First-principles data

compound, symmetry, method, remark, hole effective mass (harmonic mean over directions) [m_e]
SnSiGe₂O₈, C2/c, RPBE, -, 1.367
MgHfTiO₅, Amm2, AM05, -, 3.089
ZrSi₅C₆, P3m1, DFT-PBEsol, -, 0.271
BiMn₂VO₇, Cm, DFT-PBE, doubtful, 1.282